DFT results

Ir (Fm-3m, No. 225), impurity-diffusion jump of one magnesium atom into a neighboring iridium vacancy, 2.72 Å jump with fractional vector 0, 0.5, 0.5 by RPBE (remark: not checked against measurements) → migration barrier 0.67 eV
ZrSi2 (Cmcm, No. 63), vacancy-mediated Si self-diffusion jump, 2.39 Å jump with fractional vector 0, -0.1, -0.5, from the 4c Si site whose nearest neighbor is Si at 2.39 Å to an equivalent one by DFT-r2SCAN (remark: not checked against measurements) → migration barrier 0.36 eV
Ta (Im-3m), jump of one solute Mg atom into a neighboring Ta vacancy, 2.86 Å jump with fractional vector 0.5, 0.5, 0.5 by DFT-PBEsol (remark: not checked against measurements) → migration barrier 0.55 eV
Ag (Fm-3m), jump of one solute Zr atom into a neighboring Ag vacancy, 2.9 Å jump with fractional vector 0, 0.5, 0.5 by DFT-r2SCAN (remark: not checked against measurements; may depend on the cell's size) → migration barrier 0.51 eV
HfSi2 (Cmcm, No. 63), vacancy-mediated Si self-diffusion jump, 2.39 Å jump with fractional vector 0, -0.11, -0.5, from the 4c Si site whose nearest neighbor is Si at 2.39 Å to an equivalent one by DFT-PBEsol (remark: not checked against measurements) → migration barrier 0.34 eV
Cu (Fm-3m), jump of one solute Ir atom into a neighboring Cu vacancy, 2.53 Å jump with fractional vector 0, 0.5, 0.5 by DFT-PBEsol (remark: not checked against measurements) → migration barrier 1.33 eV
Au (Fm-3m, No. 225), impurity-diffusion jump of one iron atom into a neighboring gold vacancy, 2.92 Å jump with fractional vector 0, 0.5, 0.5 by RPBE (remark: not checked against measurements) → migration barrier 0.56 eV
ZrAl (Cmcm, No. 63), vacancy-mediated Zr self-diffusion jump, 4.27 Å jump with fractional vector 0, 0, 1 by RPBE (remark: not checked against measurements; may depend on the cell's size) → migration barrier 3.91 eV
W5Si3 (I4/mcm, No. 140), vacancy-mediated Si self-diffusion jump, 2.47 Å jump with fractional vector 0, 0, -0.5, from the 4a Si site to an equivalent one by DFT-PBEsol (remark: not checked against measurements) → migration barrier 1.14 eV
Rh (Fm-3m, No. 225), impurity-diffusion jump of one tungsten atom into a neighboring rhodium vacancy, 2.69 Å jump with fractional vector 0, 0.5, 0.5 by RPBE (remark: not checked against measurements) → migration barrier 2.20 eV
W (Im-3m, No. 229), impurity-diffusion jump of one iron atom into a neighboring tungsten vacancy, 2.74 Å jump with fractional vector 0.5, 0.5, 0.5 by DFT-PBEsol (remark: not checked against measurements) → migration barrier 0.95 eV
Mo5Si3 (I4/mcm, No. 140), vacancy-mediated Mo self-diffusion jump, 2.45 Å jump with fractional vector 0, 0, -0.5, from the 4b Mo site to an equivalent one by DFT-r2SCAN (remark: not checked against measurements) → migration barrier 2.11 eV